DFT results

Q: What does PBEsol give for a substitutional zirconium impurity at the tungsten site (site 3 of 3) in W3Nb4C3N4 (space group P3m1) (dopant: Zr, 8.33%)?
A: The density of states within about 0.4 eV of the Fermi level is 0.236 states/eV per atom.

Q: What does HSE06 give for a substitutional palladium impurity at the silver site (site 2 of 2) in CuAg2PTe4 (space group I-4) (substituted fraction x = 1/8) (remark: doubtful: it includes the strain energy of another functional's geometry)?
A: The substitution energy is 0.2 eV.

Q: What does r²SCAN+rVV10 give for a neutral Ni vacancy (site 2 of 3) in Ni5Ga6 (space group C2/m) (33-atom cell, Ni-rich)?
A: The defect formation energy is 0.7 eV.

Task: estimate the PBEsol result for the (100) surface of Ru2PuSi2 (space group I4/mmm) (thickness t = 6.1 Å).
Answer: computed band gap 0.0 eV